Relaxed structures from a DFT study of F at the coincidence interface of Ru(0001) with TiN(001)

They can include metastable forms and reference structures, such as a clean host or a free molecule. Learned potentials proposed many of the starting structures, and made any amorphous part.

A periodic cell (FN44Ru95Ti44), relaxed in r2SCAN with the first 38 atoms held:
184
Lattice="-2.7043 9.368 0 -10.8172 0 0 -0.429 -0.5017 21.4518" pbc="T T T"
Ti -2.168 0.465 18.149
N -4.201 0.799 18.135
Ti -6.295 1.341 18.107
N -8.354 1.766 18.148
Ti -3.885 2.95 18.144
N -5.932 3.42 18.097
Ti -7.97 3.885 18.119
Ti -5.561 5.494 18.135
N -7.658 6.037 18.132
Ti -9.691 6.379 18.146
N -5.207 7.596 18.126
Ti -7.274 8.098 18.121
N -9.36 8.602 18.129
N -10.891 -0.011 18.208
Ti -10.409 2.086 18.245
N -1.807 2.53 18.185
N -10.05 4.297 18.181
Ti -12.274 4.745 18.24
N -3.506 5.061 18.154
N -11.797 6.827 18.204
Ti -3.165 7.312 18.187
Ti -11.395 8.887 18.195
Ru -6.598 -0.209 20.249
Ru -7.976 2.171 20.239
Ru -5.228 7.061 20.241
Ru -3.906 0.036 20.282
Ru -2.406 2.287 20.295
Ru -9.383 4.516 20.277
Ru -3.836 4.66 20.254
Ru -7.951 6.779 20.281
Ru -1.024 -0.087 20.388
Ru -5.298 2.245 20.419
Ru -6.622 4.506 20.42
Ru -10.725 6.883 20.445
Ru -9.309 -0.116 20.604
Ru -13.286 6.917 20.571
Ru -10.657 2.24 20.667
Ru -11.979 4.565 20.661
Ru -4.797 1.176 0.988
Ru -2.084 1.175 1.023
Ru -6.158 3.5 1.038
Ru -3.443 3.531 1.04
Ru -7.498 5.835 1.027
Ru -4.797 5.893 1.007
Ru -8.837 8.176 0.997
Ru -6.152 8.232 0.953
Ru -7.47 1.173 1.07
Ru -8.824 3.532 1.123
Ru -10.179 5.879 1.148
Ru -3.463 8.204 1.061
Ru -10.216 1.185 1.203
Ru -11.589 3.516 1.2
Ru -2.12 5.863 1.15
Ru -11.551 8.216 1.19
Ru -6.136 0.394 3.166
Ru -3.442 0.396 3.165
Ru -0.763 0.39 3.228
Ru -7.495 2.737 3.204
Ru -4.792 2.741 3.178
Ru -2.12 2.724 3.206
Ru -8.845 5.088 3.196
Ru -6.137 5.091 3.181
Ru -3.468 5.078 3.19
Ru -10.199 7.43 3.236
Ru -7.487 7.43 3.16
Ru -4.809 7.43 3.191
Ru -8.848 0.411 3.253
Ru -10.201 2.754 3.261
Ru -11.561 5.098 3.259
Ru -12.927 7.434 3.253
Ru -7.509 1.184 5.336
Ru -4.779 1.185 5.288
Ru -6.145 3.535 5.301
Ru -7.502 5.865 5.308
Ru -4.789 5.88 5.343
Ru -8.845 8.204 5.307
Ru -6.139 8.219 5.323
Ru -10.219 1.186 5.381
Ru -2.079 1.183 5.37
Ru -11.575 3.525 5.362
Ru -8.865 3.542 5.367
Ru -3.423 3.541 5.351
Ru -10.206 5.875 5.373
Ru -2.106 5.882 5.365
Ru -11.564 8.222 5.389
Ru -3.453 8.219 5.385
Ru -6.145 0.406 7.356
Ru -7.525 2.75 7.405
Ru -4.757 2.757 7.378
Ru -8.833 5.104 7.434
Ru -6.165 5.135 7.41
Ru -7.478 7.398 7.373
Ru -8.868 0.439 7.537
Ru -3.429 0.418 7.48
Ru -2.09 2.719 7.525
Ru -10.203 2.78 7.527
Ru -11.559 5.122 7.505
Ru -3.452 5.081 7.5
Ru -10.219 7.438 7.501
Ru -4.822 7.425 7.542
Ru -12.912 7.454 7.538
Ru -0.732 0.394 7.581
Ru -6.127 3.506 9.333
Ru -4.849 1.231 9.416
Ru -8.813 8.267 9.395
Ru -7.399 1.197 9.541
Ru -2.064 5.88 9.542
Ru -11.502 3.61 9.558
Ru -6.248 8.224 9.588
Ru -2.096 1.041 9.737
Ru -10.176 1.367 9.714
Ru -8.782 3.538 9.68
Ru -4.882 5.81 9.671
Ru -10.323 5.952 9.738
Ru -3.428 8.094 9.7
Ru -3.461 3.451 9.756
Ru -11.545 8.339 9.763
F -7.803 5.994 9.963
Ti -4.153 0.783 11.799
N -6.329 1.267 11.806
Ti -8.425 1.74 11.845
N -3.799 3.035 11.843
Ti -5.856 3.386 11.761
N -8.051 3.833 11.793
N -5.529 5.558 11.791
N -9.757 6.346 11.842
Ti -5.152 7.623 11.841
N -7.243 8.081 11.755
Ti -9.444 8.539 11.811
Ti -10.857 0.003 11.874
N -2.108 0.508 11.864
N -10.464 2.073 11.86
Ti -1.74 2.616 11.858
Ti -10.137 4.258 11.875
Ti -3.424 5.15 11.856
Ti -7.628 5.966 11.893
Ti -11.848 6.758 11.89
N -3.111 7.296 11.859
N -11.476 8.869 11.869
N -12.189 4.679 11.957
N -4.211 0.857 13.904
Ti -6.298 1.292 13.91
N -8.387 1.705 13.937
Ti -3.83 2.981 13.931
N -5.928 3.41 13.896
Ti -8.013 3.833 13.918
Ti -5.544 5.516 13.93
N -7.645 5.962 13.913
Ti -9.752 6.381 13.945
N -5.19 7.673 13.937
Ti -7.281 8.098 13.909
N -9.369 8.515 13.919
N -10.846 0.006 13.963
Ti -2.12 0.456 13.952
Ti -10.479 2.11 13.972
N -1.742 2.562 13.967
N -10.103 4.254 13.972
Ti -12.196 4.687 14
N -3.464 5.119 13.956
N -11.831 6.814 13.972
Ti -3.101 7.275 13.976
Ti -11.464 8.92 13.961
Ti -4.206 0.825 16.017
N -6.297 1.289 16.027
Ti -8.389 1.725 16.05
N -3.841 2.977 16.043
Ti -5.925 3.407 16.011
N -8.017 3.847 16.037
N -5.56 5.536 16.038
Ti -7.647 5.998 15.983
Ti -5.19 7.645 16.04
N -7.283 8.099 16.029
Ti -9.37 8.558 16.032
Ti -10.845 0.019 16.076
N -2.118 0.429 16.059
N -10.479 2.137 16.102
Ti -1.743 2.581 16.095
Ti -10.111 4.244 16.094
N -12.192 4.686 16.117
Ti -3.48 5.112 16.062
N -9.741 6.4 16.061
Ti -11.827 6.805 16.08
N -3.098 7.243 16.087
N -11.464 8.954 16.081

A periodic cell (FN44Ru95Ti44), relaxed in r2SCAN with the first 38 atoms held:
184
Lattice="-2.7043 9.368 0 -10.8172 0 0 -0.429 -0.5017 21.4518" pbc="T T T"
Ti -2.168 0.465 18.149
N -4.201 0.799 18.135
Ti -6.295 1.341 18.107
N -8.354 1.766 18.148
Ti -3.885 2.95 18.144
N -5.932 3.42 18.097
Ti -7.97 3.885 18.119
Ti -5.561 5.494 18.135
N -7.658 6.037 18.132
Ti -9.691 6.379 18.146
N -5.207 7.596 18.126
Ti -7.274 8.098 18.121
N -9.36 8.602 18.129
N -10.891 -0.011 18.208
Ti -10.409 2.086 18.245
N -1.807 2.53 18.185
N -10.05 4.297 18.181
Ti -12.274 4.745 18.24
N -3.506 5.061 18.154
N -11.797 6.827 18.204
Ti -3.165 7.312 18.187
Ti -11.395 8.887 18.195
Ru -6.598 -0.209 20.249
Ru -7.976 2.171 20.239
Ru -5.228 7.061 20.241
Ru -3.906 0.036 20.282
Ru -2.406 2.287 20.295
Ru -9.383 4.516 20.277
Ru -3.836 4.66 20.254
Ru -7.951 6.779 20.281
Ru -1.024 -0.087 20.388
Ru -5.298 2.245 20.419
Ru -6.622 4.506 20.42
Ru -10.725 6.883 20.445
Ru -9.309 -0.116 20.604
Ru -13.286 6.917 20.571
Ru -10.657 2.24 20.667
Ru -11.979 4.565 20.661
Ru -4.787 1.171 0.982
Ru -2.077 1.172 1.024
Ru -3.433 3.525 1.036
Ru -7.493 5.828 1.011
Ru -4.788 5.885 1.006
Ru -8.828 8.172 1.001
Ru -6.146 8.226 0.955
Ru -7.459 1.164 1.065
Ru -8.816 3.527 1.12
Ru -6.147 3.499 1.055
Ru -3.453 8.199 1.06
Ru -10.208 1.18 1.204
Ru -11.58 3.511 1.201
Ru -10.167 5.869 1.15
Ru -2.117 5.856 1.152
Ru -11.546 8.211 1.185
Ru -6.12 0.384 3.179
Ru -3.428 0.385 3.165
Ru -0.748 0.377 3.224
Ru -7.479 2.725 3.184
Ru -4.775 2.729 3.179
Ru -2.104 2.713 3.208
Ru -8.83 5.073 3.215
Ru -6.119 5.075 3.18
Ru -3.45 5.065 3.211
Ru -10.181 7.423 3.218
Ru -7.473 7.419 3.161
Ru -4.794 7.415 3.17
Ru -8.83 0.401 3.251
Ru -10.184 2.743 3.265
Ru -11.545 5.088 3.256
Ru -12.912 7.418 3.252
Ru -7.487 1.176 5.346
Ru -4.756 1.175 5.301
Ru -6.124 3.505 5.314
Ru -7.471 5.84 5.295
Ru -4.767 5.866 5.345
Ru -8.836 8.195 5.301
Ru -6.105 8.209 5.31
Ru -10.198 1.166 5.38
Ru -2.055 1.169 5.368
Ru -11.549 3.515 5.363
Ru -8.827 3.507 5.363
Ru -3.407 3.515 5.364
Ru -10.185 5.867 5.37
Ru -2.083 5.861 5.376
Ru -11.548 8.204 5.376
Ru -3.423 8.195 5.375
Ru -7.459 7.42 7.332
Ru -6.122 0.395 7.367
Ru -7.452 2.74 7.428
Ru -4.765 2.76 7.409
Ru -6.085 5.021 7.404
Ru -8.84 5.06 7.446
Ru -8.842 0.417 7.543
Ru -3.383 0.392 7.463
Ru -2.051 2.711 7.521
Ru -10.173 2.759 7.516
Ru -11.512 5.095 7.492
Ru -3.437 5.051 7.526
Ru -10.204 7.434 7.482
Ru -4.781 7.416 7.518
Ru -0.706 0.349 7.574
Ru -12.88 7.421 7.556
Ru -7.449 5.893 9.331
Ru -4.774 1.145 9.404
Ru -8.779 8.188 9.409
Ru -11.456 3.577 9.543
Ru -7.425 1.15 9.558
Ru -1.996 5.827 9.565
Ru -6.252 8.225 9.561
Ru -10.126 1.305 9.683
Ru -3.327 3.454 9.721
Ru -8.809 3.604 9.687
Ru -4.866 5.8 9.657
Ru -3.404 7.999 9.731
Ru -11.509 8.332 9.724
Ru -2.045 1.031 9.753
Ru -10.131 5.94 9.778
F -6.004 3.172 9.966
Ti -4.166 0.829 11.817
N -6.342 1.304 11.838
N -3.844 3.044 11.817
N -8.065 3.831 11.797
N -5.54 5.554 11.78
Ti -7.74 6.005 11.758
Ti -5.174 7.632 11.84
N -7.264 8.138 11.8
Ti -9.45 8.602 11.795
Ti -10.873 0.023 11.859
N -2.118 0.52 11.864
Ti -8.43 1.76 11.855
N -10.478 2.088 11.868
Ti -1.752 2.629 11.862
Ti -5.926 3.452 11.882
Ti -10.169 4.235 11.88
N -12.215 4.704 11.938
Ti -3.448 5.134 11.85
N -9.792 6.353 11.857
Ti -11.857 6.772 11.889
N -3.132 7.312 11.856
N -11.485 8.883 11.859
Ti -2.126 0.461 13.95
N -4.221 0.871 13.915
Ti -6.314 1.286 13.919
N -8.4 1.714 13.948
Ti -3.838 2.996 13.931
N -5.943 3.426 13.905
Ti -8.043 3.873 13.932
Ti -5.573 5.552 13.915
N -7.662 5.978 13.902
Ti -9.752 6.398 13.943
N -5.205 7.684 13.928
Ti -7.297 8.1 13.915
N -9.381 8.529 13.916
N -10.855 0.013 13.96
Ti -10.49 2.109 13.977
N -1.756 2.572 13.968
N -10.121 4.266 13.972
Ti -12.21 4.705 13.996
N -3.482 5.132 13.954
N -11.844 6.823 13.966
Ti -3.115 7.284 13.971
Ti -11.476 8.926 13.961
Ti -4.212 0.832 16.021
N -6.303 1.294 16.034
N -3.844 2.983 16.049
Ti -5.932 3.423 15.981
N -8.027 3.856 16.038
N -5.568 5.544 16.035
Ti -7.654 6.008 16.019
Ti -5.196 7.641 16.036
N -7.289 8.104 16.03
Ti -9.376 8.563 16.038
Ti -10.851 0.027 16.077
N -2.124 0.433 16.058
Ti -8.394 1.722 16.053
N -10.485 2.143 16.103
Ti -1.752 2.588 16.092
Ti -10.119 4.246 16.093
N -12.198 4.693 16.114
Ti -3.482 5.114 16.061
N -9.745 6.405 16.056
Ti -11.834 6.814 16.077
N -3.104 7.249 16.085
N -11.471 8.957 16.084

A periodic cell (FN44Ru95Ti44), relaxed in r2SCAN with the first 38 atoms held:
184
Lattice="-2.7043 9.368 0 -10.8172 0 0 -0.429 -0.5017 21.4518" pbc="T T T"
Ti -2.168 0.465 18.149
N -4.201 0.799 18.135
Ti -6.295 1.341 18.107
N -8.354 1.766 18.148
Ti -3.885 2.95 18.144
N -5.932 3.42 18.097
Ti -7.97 3.885 18.119
Ti -5.561 5.494 18.135
N -7.658 6.037 18.132
Ti -9.691 6.379 18.146
N -5.207 7.596 18.126
Ti -7.274 8.098 18.121
N -9.36 8.602 18.129
N -10.891 -0.011 18.208
Ti -10.409 2.086 18.245
N -1.807 2.53 18.185
N -10.05 4.297 18.181
Ti -12.274 4.745 18.24
N -3.506 5.061 18.154
N -11.797 6.827 18.204
Ti -3.165 7.312 18.187
Ti -11.395 8.887 18.195
Ru -6.598 -0.209 20.249
Ru -7.976 2.171 20.239
Ru -5.228 7.061 20.241
Ru -3.906 0.036 20.282
Ru -2.406 2.287 20.295
Ru -9.383 4.516 20.277
Ru -3.836 4.66 20.254
Ru -7.951 6.779 20.281
Ru -1.024 -0.087 20.388
Ru -5.298 2.245 20.419
Ru -6.622 4.506 20.42
Ru -10.725 6.883 20.445
Ru -9.309 -0.116 20.604
Ru -13.286 6.917 20.571
Ru -10.657 2.24 20.667
Ru -11.979 4.565 20.661
Ru -4.805 1.183 0.989
Ru -2.097 1.183 1.027
Ru -6.172 3.507 1.04
Ru -3.457 3.538 1.039
Ru -7.512 5.84 1.008
Ru -4.81 5.9 1.015
Ru -8.85 8.184 1.013
Ru -6.167 8.239 0.953
Ru -7.479 1.181 1.064
Ru -8.842 3.546 1.127
Ru -10.19 5.885 1.15
Ru -2.134 5.869 1.146
Ru -3.474 8.216 1.057
Ru -10.228 1.191 1.207
Ru -11.602 3.52 1.199
Ru -11.57 8.227 1.188
Ru -6.156 0.408 3.166
Ru -3.47 0.415 3.186
Ru -0.789 0.409 3.237
Ru -2.144 2.739 3.212
Ru -7.519 2.752 3.191
Ru -4.814 2.752 3.179
Ru -8.872 5.101 3.217
Ru -6.161 5.106 3.18
Ru -3.493 5.091 3.187
Ru -10.22 7.448 3.21
Ru -7.51 7.447 3.167
Ru -4.837 7.448 3.167
Ru -8.877 0.424 3.266
Ru -10.229 2.768 3.264
Ru -11.585 5.109 3.254
Ru -12.956 7.448 3.251
Ru -7.533 1.205 5.332
Ru -4.825 1.203 5.31
Ru -6.173 3.545 5.292
Ru -7.538 5.898 5.293
Ru -4.806 5.918 5.336
Ru -8.891 8.229 5.312
Ru -6.176 8.242 5.325
Ru -10.257 1.211 5.394
Ru -2.131 1.208 5.389
Ru -11.609 3.548 5.372
Ru -8.904 3.554 5.359
Ru -3.46 3.555 5.358
Ru -10.254 5.908 5.37
Ru -2.142 5.894 5.359
Ru -11.605 8.241 5.382
Ru -3.491 8.246 5.376
Ru -6.153 5.138 7.337
Ru -6.186 0.4 7.375
Ru -7.563 2.781 7.386
Ru -4.813 2.79 7.428
Ru -8.934 5.122 7.432
Ru -10.242 7.487 7.444
Ru -7.571 7.49 7.394
Ru -3.512 0.424 7.541
Ru -8.909 0.462 7.539
Ru -10.262 2.814 7.543
Ru -11.602 5.144 7.509
Ru -3.493 5.106 7.502
Ru -12.963 7.48 7.53
Ru -4.861 7.461 7.508
Ru -0.799 0.435 7.582
Ru -2.135 2.754 7.551
Ru -6.218 3.614 9.346
Ru -7.511 5.873 9.327
Ru -7.495 1.317 9.478
Ru -4.935 1.26 9.493
Ru -11.561 3.697 9.622
Ru -2.093 5.934 9.552
Ru -3.472 8.184 9.622
Ru -10.27 1.373 9.747
Ru -3.527 3.475 9.727
Ru -8.775 3.605 9.689
Ru -10.219 5.908 9.719
Ru -4.923 5.858 9.731
Ru -6.446 8.212 9.662
Ru -11.745 8.331 9.723
Ru -2.171 1.059 9.757
F -9.366 8.41 9.978
N -6.257 1.229 11.749
Ti -4.126 0.768 11.829
Ti -8.404 1.678 11.834
N -3.775 3.035 11.846
Ti -5.823 3.301 11.759
N -8.044 3.779 11.813
N -5.473 5.56 11.815
Ti -7.647 5.982 11.755
N -9.724 6.348 11.818
Ti -5.114 7.65 11.836
N -7.216 8.08 11.782
Ti -10.807 -0.041 11.893
N -2.074 0.474 11.866
N -10.439 2.037 11.866
Ti -1.73 2.575 11.854
Ti -10.116 4.221 11.87
N -12.155 4.649 11.89
Ti -3.398 5.154 11.857
Ti -11.786 6.754 11.9
N -3.066 7.262 11.901
Ti -9.333 8.529 11.923
N -11.421 8.858 11.864
N -4.183 0.847 13.922
Ti -6.276 1.287 13.919
N -8.36 1.686 13.936
Ti -3.81 2.982 13.937
N -5.91 3.4 13.884
Ti -7.988 3.836 13.9
Ti -5.538 5.503 13.898
N -7.623 5.946 13.898
Ti -9.709 6.346 13.949
N -5.164 7.658 13.938
Ti -7.234 8.059 13.937
N -9.339 8.5 13.938
N -10.82 -0.009 13.973
Ti -2.092 0.446 13.955
Ti -10.455 2.097 13.971
N -1.723 2.549 13.963
N -10.083 4.238 13.963
Ti -12.174 4.67 13.982
N -3.442 5.107 13.955
N -11.801 6.796 13.974
Ti -3.084 7.258 13.986
Ti -11.447 8.898 13.968
Ti -4.195 0.824 16.019
N -6.286 1.286 16.03
N -3.83 2.973 16.045
Ti -5.915 3.4 16.006
N -8.006 3.84 16.028
N -5.551 5.531 16.028
Ti -7.635 5.984 16.018
Ti -5.183 7.638 16.044
N -7.267 8.089 16.037
Ti -9.356 8.551 16.001
Ti -10.827 0.011 16.079
N -2.106 0.423 16.061
Ti -8.377 1.717 16.051
N -10.467 2.131 16.099
Ti -1.734 2.577 16.092
Ti -10.101 4.239 16.089
N -12.181 4.679 16.108
Ti -3.463 5.106 16.064
N -9.727 6.387 16.06
Ti -11.813 6.793 16.075
N -3.085 7.233 16.094
N -11.453 8.947 16.09

A periodic cell (FN44Ru95Ti44), relaxed in r2SCAN with the first 38 atoms held:
184
Lattice="-2.7043 9.368 0 -10.8172 0 0 -0.429 -0.5017 21.4518" pbc="T T T"
Ti -2.168 0.465 18.149
N -4.201 0.799 18.135
Ti -6.295 1.341 18.107
N -8.354 1.766 18.148
Ti -3.885 2.95 18.144
N -5.932 3.42 18.097
Ti -7.97 3.885 18.119
Ti -5.561 5.494 18.135
N -7.658 6.037 18.132
Ti -9.691 6.379 18.146
N -5.207 7.596 18.126
Ti -7.274 8.098 18.121
N -9.36 8.602 18.129
N -10.891 -0.011 18.208
Ti -10.409 2.086 18.245
N -1.807 2.53 18.185
N -10.05 4.297 18.181
Ti -12.274 4.745 18.24
N -3.506 5.061 18.154
N -11.797 6.827 18.204
Ti -3.165 7.312 18.187
Ti -11.395 8.887 18.195
Ru -6.598 -0.209 20.249
Ru -7.976 2.171 20.239
Ru -5.228 7.061 20.241
Ru -3.906 0.036 20.282
Ru -2.406 2.287 20.295
Ru -9.383 4.516 20.277
Ru -3.836 4.66 20.254
Ru -7.951 6.779 20.281
Ru -1.024 -0.087 20.388
Ru -5.298 2.245 20.419
Ru -6.622 4.506 20.42
Ru -10.725 6.883 20.445
Ru -9.309 -0.116 20.604
Ru -13.286 6.917 20.571
Ru -10.657 2.24 20.667
Ru -11.979 4.565 20.661
Ru -4.772 1.169 0.999
Ru -2.059 1.165 1.021
Ru -6.137 3.488 1.042
Ru -3.416 3.514 1.026
Ru -7.478 5.824 1.018
Ru -4.773 5.876 1.01
Ru -8.814 8.16 0.995
Ru -6.132 8.216 0.95
Ru -7.446 1.154 1.068
Ru -8.798 3.512 1.121
Ru -10.154 5.86 1.146
Ru -3.441 8.191 1.059
Ru -10.191 1.171 1.205
Ru -11.568 3.502 1.205
Ru -2.094 5.849 1.157
Ru -11.528 8.202 1.185
Ru -6.092 0.364 3.162
Ru -3.397 0.369 3.161
Ru -0.717 0.358 3.222
Ru -7.449 2.705 3.197
Ru -4.741 2.707 3.181
Ru -2.073 2.691 3.229
Ru -3.421 5.043 3.188
Ru -8.802 5.058 3.2
Ru -6.092 5.06 3.174
Ru -10.153 7.406 3.224
Ru -7.444 7.403 3.173
Ru -4.76 7.397 3.172
Ru -8.798 0.379 3.257
Ru -10.156 2.726 3.264
Ru -11.514 5.066 3.262
Ru -12.878 7.4 3.252
Ru -7.428 1.133 5.346
Ru -4.72 1.137 5.311
Ru -6.077 3.466 5.292
Ru -7.444 5.824 5.287
Ru -4.703 5.847 5.33
Ru -8.794 8.174 5.311
Ru -6.061 8.181 5.306
Ru -10.146 1.142 5.38
Ru -2.008 1.141 5.381
Ru -11.507 3.486 5.376
Ru -8.786 3.485 5.36
Ru -3.372 3.494 5.359
Ru -10.147 5.84 5.37
Ru -2.031 5.829 5.377
Ru -11.499 8.169 5.391
Ru -3.371 8.169 5.372
Ru -6.044 5.052 7.324
Ru -7.41 7.389 7.342
Ru -6.039 0.36 7.41
Ru -3.359 0.37 7.428
Ru -4.671 2.643 7.424
Ru -7.43 2.674 7.43
Ru -8.8 5.036 7.436
Ru -8.766 0.378 7.543
Ru -10.097 2.718 7.501
Ru -2.021 2.663 7.54
Ru -11.46 5.043 7.521
Ru -3.376 5.035 7.515
Ru -10.143 7.396 7.52
Ru -4.687 7.377 7.501
Ru -0.624 0.326 7.553
Ru -12.815 7.344 7.589
Ru -6.045 3.528 9.323
Ru -7.379 5.805 9.341
Ru -8.718 8.133 9.455
Ru -6.082 8.093 9.477
Ru -10.018 1.238 9.621
Ru -7.287 1.202 9.639
Ru -11.383 3.484 9.553
Ru -1.861 1.042 9.729
Ru -3.402 3.41 9.691
Ru -1.956 5.663 9.662
Ru -4.847 5.809 9.669
Ru -10.061 5.907 9.738
Ru -11.4 8.281 9.733
Ru -8.657 3.533 9.767
Ru -3.302 7.98 9.751
F -4.42 0.79 9.975
Ti -5.971 3.409 11.745
Ti -7.774 6.093 11.75
N -2.178 0.534 11.841
N -6.39 1.316 11.794
N -3.875 3.037 11.806
N -8.118 3.833 11.835
N -12.269 4.757 11.846
N -5.561 5.62 11.808
Ti -5.207 7.692 11.838
N -7.343 8.172 11.84
Ti -9.463 8.623 11.836
Ti -10.913 0.073 11.868
Ti -4.249 0.881 11.908
Ti -8.488 1.726 11.864
N -10.529 2.132 11.902
Ti -1.796 2.631 11.861
Ti -10.198 4.235 11.883
Ti -3.497 5.154 11.852
N -9.817 6.363 11.851
Ti -11.885 6.828 11.874
N -3.163 7.355 11.869
N -11.515 8.914 11.872
N -4.253 0.888 13.929
Ti -6.36 1.336 13.944
Ti -3.877 3.03 13.934
N -5.971 3.443 13.894
Ti -8.054 3.886 13.91
N -3.51 5.15 13.943
Ti -5.606 5.551 13.904
N -7.687 5.991 13.896
Ti -9.777 6.399 13.947
N -5.233 7.705 13.932
Ti -7.319 8.104 13.927
N -9.413 8.544 13.935
N -10.883 0.032 13.965
Ti -2.148 0.483 13.951
N -8.431 1.73 13.954
Ti -10.514 2.138 13.987
N -1.789 2.596 13.965
N -10.15 4.282 13.966
Ti -12.239 4.731 13.973
N -11.868 6.838 13.959
Ti -3.143 7.3 13.968
Ti -11.509 8.931 13.969
Ti -4.226 0.846 15.992
N -6.319 1.306 16.038
N -3.86 2.995 16.047
Ti -5.947 3.434 16.013
N -8.037 3.863 16.031
N -5.582 5.552 16.03
Ti -7.665 6.014 16.021
Ti -5.209 7.652 16.041
N -7.302 8.11 16.04
Ti -9.389 8.565 16.038
Ti -10.869 0.035 16.079
N -2.135 0.441 16.063
Ti -8.405 1.729 16.056
N -10.5 2.153 16.109
Ti -1.766 2.596 16.087
Ti -10.136 4.258 16.09
N -12.213 4.702 16.102
Ti -3.492 5.118 16.053
N -9.758 6.411 16.058
Ti -11.847 6.822 16.073
N -3.118 7.255 16.082
N -11.484 8.965 16.086

A periodic cell (FN44Ru95Ti44), relaxed in r2SCAN with the first 38 atoms held:
184
Lattice="-2.7043 9.368 0 -10.8172 0 0 -0.429 -0.5017 21.4518" pbc="T T T"
Ti -2.168 0.465 18.149
N -4.201 0.799 18.135
Ti -6.295 1.341 18.107
N -8.354 1.766 18.148
Ti -3.885 2.95 18.144
N -5.932 3.42 18.097
Ti -7.97 3.885 18.119
Ti -5.561 5.494 18.135
N -7.658 6.037 18.132
Ti -9.691 6.379 18.146
N -5.207 7.596 18.126
Ti -7.274 8.098 18.121
N -9.36 8.602 18.129
N -10.891 -0.011 18.208
Ti -10.409 2.086 18.245
N -1.807 2.53 18.185
N -10.05 4.297 18.181
Ti -12.274 4.745 18.24
N -3.506 5.061 18.154
N -11.797 6.827 18.204
Ti -3.165 7.312 18.187
Ti -11.395 8.887 18.195
Ru -6.598 -0.209 20.249
Ru -7.976 2.171 20.239
Ru -5.228 7.061 20.241
Ru -3.906 0.036 20.282
Ru -2.406 2.287 20.295
Ru -9.383 4.516 20.277
Ru -3.836 4.66 20.254
Ru -7.951 6.779 20.281
Ru -1.024 -0.087 20.388
Ru -5.298 2.245 20.419
Ru -6.622 4.506 20.42
Ru -10.725 6.883 20.445
Ru -9.309 -0.116 20.604
Ru -13.286 6.917 20.571
Ru -10.657 2.24 20.667
Ru -11.979 4.565 20.661
Ru -4.794 1.179 0.989
Ru -2.085 1.182 1.028
Ru -6.159 3.503 1.039
Ru -3.443 3.535 1.039
Ru -7.501 5.837 1.014
Ru -4.797 5.896 1.006
Ru -8.84 8.177 1.004
Ru -6.151 8.234 0.957
Ru -7.47 1.173 1.067
Ru -8.829 3.536 1.121
Ru -10.181 5.881 1.146
Ru -3.464 8.209 1.059
Ru -10.221 1.188 1.204
Ru -11.594 3.518 1.2
Ru -2.119 5.865 1.158
Ru -11.557 8.222 1.185
Ru -6.136 0.398 3.163
Ru -3.443 0.403 3.172
Ru -0.769 0.398 3.233
Ru -7.497 2.742 3.182
Ru -4.792 2.745 3.179
Ru -2.121 2.733 3.228
Ru -8.847 5.093 3.196
Ru -6.136 5.093 3.178
Ru -3.47 5.083 3.197
Ru -10.204 7.438 3.227
Ru -7.487 7.436 3.162
Ru -4.809 7.433 3.185
Ru -8.855 0.416 3.25
Ru -10.211 2.76 3.261
Ru -11.569 5.099 3.259
Ru -12.935 7.437 3.251
Ru -7.515 1.188 5.321
Ru -4.778 1.193 5.293
Ru -8.871 3.538 5.345
Ru -6.151 3.529 5.286
Ru -7.508 5.87 5.286
Ru -8.864 8.212 5.302
Ru -6.124 8.232 5.324
Ru -10.23 1.195 5.386
Ru -2.083 1.195 5.391
Ru -11.579 3.541 5.387
Ru -3.428 3.553 5.377
Ru -10.22 5.888 5.362
Ru -4.775 5.892 5.353
Ru -2.107 5.889 5.393
Ru -11.573 8.233 5.375
Ru -3.451 8.226 5.395
Ru -6.156 0.414 7.347
Ru -7.492 7.444 7.339
Ru -7.535 2.741 7.385
Ru -4.781 2.754 7.403
Ru -8.891 5.091 7.428
Ru -6.136 5.106 7.363
Ru -3.431 0.408 7.497
Ru -10.218 2.795 7.538
Ru -3.438 5.102 7.537
Ru -11.584 5.155 7.508
Ru -12.915 7.434 7.524
Ru -10.264 7.45 7.495
Ru -4.805 7.431 7.549
Ru -0.74 0.399 7.594
Ru -8.887 0.458 7.557
Ru -2.106 2.738 7.572
Ru -6.17 3.535 9.334
Ru -7.515 5.898 9.331
Ru -4.861 1.196 9.433
Ru -8.835 8.26 9.371
Ru -7.42 1.235 9.543
Ru -11.53 3.681 9.587
Ru -6.305 8.195 9.628
Ru -10.206 1.398 9.729
Ru -8.781 3.619 9.689
Ru -5.013 5.816 9.728
Ru -10.069 5.972 9.74
Ru -3.391 8.01 9.702
Ru -2.063 0.975 9.769
Ru -3.536 3.365 9.751
Ru -11.48 8.418 9.772
F -2.166 5.873 10.191
Ti -4.146 0.786 11.825
N -6.317 1.275 11.809
N -3.787 3.038 11.844
Ti -5.834 3.384 11.775
N -8.063 3.812 11.818
Ti -3.375 5.144 11.751
N -5.483 5.561 11.822
Ti -7.701 5.995 11.794
N -9.776 6.336 11.838
Ti -11.882 6.718 11.765
N -7.228 8.111 11.801
Ti -9.437 8.567 11.796
Ti -10.84 0.002 11.867
N -2.093 0.491 11.876
Ti -8.418 1.755 11.857
N -10.455 2.07 11.865
Ti -1.736 2.594 11.855
Ti -10.145 4.236 11.879
N -3.116 7.32 11.896
Ti -5.142 7.631 11.866
N -11.473 8.858 11.864
N -12.152 4.619 12.021
N -4.205 0.857 13.914
Ti -6.295 1.295 13.919
N -8.379 1.705 13.94
Ti -3.818 3.001 13.932
N -5.922 3.414 13.892
Ti -8.005 3.867 13.923
N -3.457 5.116 13.929
Ti -5.53 5.515 13.907
N -7.643 5.963 13.901
Ti -9.757 6.39 13.934
N -11.827 6.805 13.931
N -5.184 7.669 13.941
Ti -7.285 8.073 13.922
N -9.366 8.514 13.912
Ti -11.458 8.889 13.944
N -10.835 0.001 13.961
Ti -2.109 0.454 13.961
Ti -10.473 2.096 13.981
N -1.735 2.552 13.973
N -10.096 4.249 13.975
Ti -12.184 4.67 14.02
Ti -3.09 7.277 13.984
Ti -4.204 0.823 16.015
N -6.294 1.289 16.029
Ti -8.387 1.723 16.046
N -3.837 2.979 16.044
Ti -5.922 3.409 16.006
N -8.013 3.848 16.035
N -5.557 5.535 16.032
Ti -7.644 5.999 16.006
Ti -5.188 7.64 16.039
N -7.282 8.098 16.031
Ti -9.368 8.56 16.032
Ti -10.839 0.014 16.075
N -2.116 0.427 16.064
N -10.474 2.134 16.107
Ti -1.739 2.579 16.096
Ti -10.106 4.242 16.095
N -12.189 4.687 16.125
Ti -3.47 5.115 16.068
N -9.739 6.398 16.053
Ti -11.826 6.798 16.078
N -3.092 7.237 16.089
N -11.461 8.95 16.075
